Computed values

- free-standing (101) slab of tetragonal (P42/nmc) ZrO₂ with 5 cation layers, indexing cell: 3.6 × 3.6 × 5.2 Å, surface substitution: O → 2 Cl, count on each face: 1 per 45 Å² cell: LDA on r²SCAN+rVV10 geometries (remark: not checked against measurements) surface energy (mean of both faces, relative to the crystal and free HCl and H2O at 0 K) 0.62 J/m2, energy relative to the bulk monoclinic (P21/c) phase and free HCl and H2O at 0 K 229.6 meV per cation, energy of the crystal that it was cut from relative to the bulk monoclinic (P21/c) phase 54.7 meV per cation, energy change from the bare film (per O replaced by 2 Cl, taking up HCl and giving off H2O, negative if favorable) -2.256 eV, magnitude of the difference between its faces' vacuum levels 0.00 eV